{"compound": "VF3", "space_group": "Pm-3m", "system": "+−+− spin arrangement", "method": "HSE06", "remark": "doubtful: the cells may be in different spin or electronic states, so their differences needn't come from the stated change", "ΔE vs. the state converged from a ferromagnetic initial guess [meV per V atom]": -102.2}